Calculations on a C atom (bonded to 3 H and C) of intact adsorbed BuSH on dehydrated amorphous SiO2 with strained, exposed Si sites and 1.4 free OH/nm² (surface coverage 0.69 nm⁻²) with HSE06 ΔSCF on r²SCAN+rVV10 geometries (remark: its lab check passed, but had no case like this; one small patch, and a learned potential made the glass; the surface is metastable, as it has a lower form) yield a core-level C 1s binding energy (from the vacuum level of the adsorbate-free surface, calibrated to one measured line) of 290.28 eV.